DFT results

Formula; Space group; Functional; ΔHf [eV per atom]
Be2NaAs2; I4/mmm, #139; PBEsol; -0.27
Ga4GeSiS4; P3m1, #156; r2SCAN+D4; -0.59